Calculated properties

1. amorphous SiO2 with 4.1 Si-CH3 per nm², C atom (bonded to 3 H and C; C-C 1.51 Å) of intact adsorbed AlMe2(OiPr), coverage 0.69 per nm²: r2SCAN+rVV10 (remark: one small patch, and a learned potential made the glass) d$_{min}$(C–H) 1.09 Å, distance from C to its farthest bonded H neighbor 1.10 Å, z coordinate relative to the highest non-hydrogen atom of the slab without adsorbate -0.6 Å
2. hydroxylated α-Al$_2$O$_3$(0001) slab carrying 15.3 bridging OH groups per square nanometer of surface, C atom (in C2H6AlO3; bonded to 2 H, O and Al) of the adsorbed product of the step O-AlMe2* + O3 → O-AlMe(CH2-OOOH)* (earlier: AlMe3 monomer binds at O-H and loses Me as CH4), areal coverage of 0.73 per square nanometer: r2SCAN+rVV10 (remark: the product may have lower forms) d$_{min}$(C–H) 1.09 Å, distance from C to its farthest bonded H neighbor 1.10 Å, length of the C–O bond 1.44 Å, length of the C–Al bond 2.04 Å, z coordinate relative to the highest non-hydrogen atom of the slab without adsorbate 2.6 Å
3. bare Mo(110), C atom (in C3H9Si; bonded to 3 H and Si, and to Mo of the surface; one of 2 alike) of reacted SiMe3Cl (split into C3H9Si (on Mo) and Cl (on Mo)), coverage 0.89 per nm²: r2SCAN+rVV10 (remark: other products may be lower) d$_{min}$(C–H) 1.09 Å, distance from C to its farthest bonded H neighbor 1.13 Å, length of the C–Si bond 1.92 Å, C(adsorbate)-Mo(surface) bond distance 2.62 Å, z coordinate relative to the highest non-hydrogen atom of the slab without adsorbate 2.7 Å
4. clean Ru(0001), C atom (bonded to 3 H and C; C-C 1.53 Å) of intact adsorbed AlEt3, areal coverage of 0.99 per square nanometer: r2SCAN+rVV10 (remark: partly dissociated, with a bond stretched by over 18%) d$_{min}$(C–H) 1.09 Å, distance from C to its farthest bonded H neighbor 1.10 Å, z coordinate relative to the highest non-hydrogen atom of the slab without adsorbate 3.9 Å
5. clean monoclinic HfO$_2$(-111) surface, C atom (in C2H6N; bonded to 3 H and N; one of 2 alike) of the adsorbed product of the step HfCp(NMe2)3 → Hf(C5H5)(NMe2)2* + NMe2*, areal coverage of 0.76 per square nanometer: r2SCAN+rVV10 (remark: the product may have lower forms) d$_{min}$(C–H) 1.09 Å, distance from C to its farthest bonded H neighbor 1.10 Å, length of the C–N bond 1.45 Å, z coordinate relative to the highest non-hydrogen atom of the slab without adsorbate 2.1 Å